Computed values

bare Ir(111), ordered monolayer of the alcohol C18H38O (R-OH → RO* + ½ H2, R = octadecyl), 3.93 molecules per nm², 1 per cell / optB88-vdW on rev-vdW-DF2 geometries (remark: not checked against measurements; noisy by about 0.05 eV) / work function of the bare surface 5.77 eV
(0001) face of bare titanium, ordered monolayer of the carboxylic acid C11H5F17O2 (R-COOH → RCOO* + ½ H2, R = 1H,1H,2H,2H-perfluorodecyl), 2.69 molecules per nm², 1 per cell / BEEF-vdW on rev-vdW-DF2 geometries (remark: not checked against measurements; r2SCAN+rVV10's magnetism here may be an artefact) / work function of the bare surface 4.53 eV
(110) face of bare copper, ordered monolayer of the thiol C6H6S (R-SH → RS* + ½ H2, R = phenyl), 3.19 molecules per nm², 2 per cell / r2SCAN+rVV10 on rev-vdW-DF2 geometries (remark: not checked against measurements) / work function of the bare surface 4.55 eV
bare WC(0001), ending in W, ordered monolayer of the thiol C8H18S (R-SH → RS* + ½ H2, R = octyl), 4.55 molecules per nm², 1 per cell / optB88-vdW on rev-vdW-DF2 geometries (remark: not checked against measurements; noisy by about 0.05 eV) / work function of the bare surface 5.07 eV
clean Ta-terminated θ-TaN(0001), ordered monolayer of the thiol C12H26S (R-SH → RS* + ½ H2, R = dodecyl), 3.84 molecules per nm², 2 per cell / optB88-vdW on rev-vdW-DF2 geometries (remark: not checked against measurements; noisy by about 0.05 eV) / work function of the bare surface 5.26 eV
(111) face of bare aluminum, ordered monolayer of the thiol C18H38S (R-SH → RS* + ½ H2, R = octadecyl), 4.15 molecules per nm², 2 per cell / BEEF-vdW on rev-vdW-DF2 geometries (remark: not checked against measurements) / work function of the bare surface 4.27 eV
adsorbate-free TiC(100), ordered monolayer of the amine C12H27N (R-NH2 → RNH2*, R = dodecyl), 3.57 molecules per nm², 1 per cell / optB88-vdW on rev-vdW-DF2 geometries (remark: not checked against measurements; noisy by about 0.05 eV) / work function of the bare surface 4.71 eV
bare W(110), ordered monolayer of the phosphonic acid C11H23O3P (R-PO(OH)2 → RPO3H* + ½ H2, R = undec-10-enyl), 4.04 molecules per nm², 2 per cell / optB88-vdW on rev-vdW-DF2 geometries (remark: not checked against measurements; noisy by about 0.05 eV) / work function of the bare surface 5.07 eV
clean β-Mo₂N(001), ordered monolayer of the phosphonic acid C8H19O3P (R-PO(OH)2 → RPO3H* + ½ H2, R = octyl), 3.69 molecules per nm², 2 per cell / optB88-vdW on rev-vdW-DF2 geometries (remark: not checked against measurements; r2SCAN+rVV10's magnetism here may be an artefact; noisy by about 0.05 eV) / work function of the bare surface 4.15 eV
(111) face of bare nickel, ordered monolayer of the carboxylic acid C13H10O2 (R-COOH → RCOO* + ½ H2, R = biphenyl-4-yl), 3.21 molecules per nm², 1 per cell / optB88-vdW on rev-vdW-DF2 geometries (remark: not checked against measurements; noisy by about 0.05 eV) / work function of the bare surface 5.39 eV
(110) face of bare niobium, ordered monolayer of the carboxylic acid C7H6O2 (R-COOH → RCOO* + ½ H2, R = phenyl), 3.72 molecules per nm², 2 per cell / rev-vdW-DF2 (remark: not checked against measurements) / work function of the bare surface 4.69 eV
(111) face of bare silver, ordered monolayer of the phosphonic acid C10H6F17O3P (R-PO(OH)2 → RPO3* + H2, R = 1H,1H,2H,2H-perfluorodecyl), 2.32 molecules per nm², 1 per cell / optB88-vdW on rev-vdW-DF2 geometries (remark: not checked against measurements; noisy by about 0.05 eV) / work function of the bare surface 4.78 eV
adsorbate-free RuO₂(110), ordered monolayer of the amine C8H19N (R-NH2 → RNH2*, R = octyl), 3.4 molecules per nm², 2 per cell / BEEF-vdW on rev-vdW-DF2 geometries (remark: not checked against measurements; r2SCAN+rVV10's magnetism here may be an artefact) / work function of the bare surface 5.79 eV
adsorbate-free NiAl(110), ordered monolayer of the phosphonic acid C18H39O3P (R-PO(OH)2 → RPO3* + H2, R = octadecyl), 4.33 molecules per nm², 1 per cell / optB88-vdW on rev-vdW-DF2 geometries (remark: not checked against measurements; noisy by about 0.05 eV) / work function of the bare surface 4.91 eV
(0001) face of bare cobalt, ordered monolayer of the phosphonic acid C6H6F9O3P (R-PO(OH)2 → RPO3H* + ½ H2, R = 1H,1H,2H,2H-perfluorohexyl), 3.17 molecules per nm², 1 per cell / optB88-vdW on rev-vdW-DF2 geometries (remark: not checked against measurements; noisy by about 0.05 eV) / work function of the bare surface 5.23 eV
(110) face of bare molybdenum, ordered monolayer of the carboxylic acid C7H5F9O2 (R-COOH → RCOO* + ½ H2, R = 1H,1H,2H,2H-perfluorohexyl), 2.86 molecules per nm², 1 per cell / r2SCAN+rVV10 on rev-vdW-DF2 geometries (remark: not checked against measurements) / work function of the bare surface 4.76 eV